A substitutional magnesium impurity at the silicon site in zinc-blende carborundum (net spin 2 μB at charge 0 and 1 μB at charge -1) was studied in HISS, where its mass-weighted displacement ΔQ between the charge states (0/-1) equals 0.85 amu^½ Å and its largest displacement of an atom between the charge states (0/-1) equals 0.09 Å.

Within HSE06, a substitutional tungsten impurity at the hafnium site in polar orthorhombic hafnium(IV) oxide [No. 29] (net spin 1 μB at charge -5 and 0 μB at charge -6) (remark: one charge is never the lowest (negative U); the same atoms are lower as another defect; an unsure charge correction) is found to have a mass-weighted displacement ΔQ between the charge states (-5/-6) of 7.54 amu^½ Å and a largest displacement of an atom between the charge states (-5/-6) of 0.48 Å.

A nitrogen-site vacancy complexed with a substitutional germanium impurity at the aluminum site in aluminium nitride (net spin 1 μB at charge +1 and 0 μB at charge 0) was studied in HSE06, where its mass-weighted displacement ΔQ between the charge states (+1/0) equals 1.68 amu^½ Å and its largest displacement of an atom between the charge states (+1/0) equals 0.14 Å.

A substitutional carbon impurity at the oxygen site in ordered Hf0.5Zr0.5O2 [No. 7] (on the O site with 2 Hf + 2 Zr neighbours at a mean 2.19 Å, net spin 1 μB at charge +5 and 0 μB at charge +4) was studied in HISS (remark: it has rearranged away from the named sites; one charge is never the lowest (negative U); an unsure charge correction; a lower structure may be missing), where its mass-weighted displacement ΔQ between the charge states (+5/+4) equals 2.33 amu^½ Å and its largest displacement of an atom between the charge states (+5/+4) equals 0.20 Å.